compound; space group; system; functional; remark; result
Al2O3 on In0.5Ga0.5As(110); -; "As atom (bonded to 2 Ga at 2.46 Å and 1 In at 2.67 Å; 2.5 Å from the defect's centre; 0.5 Å into the In0.5Ga0.5As from the interface) at a Ga dangling bond (backed by three As) (charge +1; 1.3 Å into the In0.5Ga0.5As from the interface) in a stack"; r²SCAN ΔSCF on HSE06 geometries; "atoms' shifts narrowly missed their lab check; one small model of the interface; the alloy is an ordered stand-in"; As 3d XPS peak shift towards higher binding energy from the mean peak position inside defect-free In0.5Ga0.5As 0.25 eV
zinc blende gallium monoarsenide; F-43m; hydrogen interstitial, charge +1, atom: As with 1 H at 1.53 Å and 3 Ga at 2.47 Å, 1.5 Å from the defect; r²SCAN ΔSCF; "such values missed their lab check; one k-point can split like atoms by about 0.3 eV"; "As 3d core-level binding energy shift from the defect-free crystal 0.91 eV; As 3d initial-state CLS vs. defect-free bulk 0.81 eV; final-state contribution to the As 3d core-level shift relative to the perfect crystal 0.10 eV"
low quartz (silicon(IV) oxide); -; defect pair of a germanium atom occupying a silicon lattice site and an arsenic atom occupying a silicon lattice site, charge -1, atom: As with 4 O at 1.80 to 1.98 Å, part of the defect; r²SCAN ΔSCF; such values missed their lab check; "As 3d core-level binding energy shift relative to substitutional As on the Si site in charge state +1 -4.87 eV; initial-state component of the As 3d XPS chemical shift, referenced to arsenic substituting for silicon in the +1 charge state -5.10 eV; final-state contribution to the As 3d core-level shift relative to As on the Si site in charge state +1 0.23 eV"
CuAu-I ordered In0.5Ga0.5As; -; defect pair of a hydrogen interstitial and a hydrogen interstitial, In and Ga in alternate (001) planes (the real alloy is mostly random), charge 0, atom: As with 2 Ga at 2.46 to 2.51 Å and 2 In at 2.65 Å, 2.6 Å from the defect; HSE06 ΔSCF on r²SCAN geometries; "such values missed their lab check; one k-point can split like atoms by about 0.3 eV"; As 3d core-level binding energy shift from the defect-free crystal -0.03 eV